Compound, Space group, Case, Functional, Calculated HOMO-LUMO gap [eV], net spin magnetisation per cell [μ_B], Maximum site-projected spin moment [μ_B]
Sn2Si5CGe6, P1, "neutral Cu interstitial, 28-atom cell", HSE, 0.095, 1, 0.113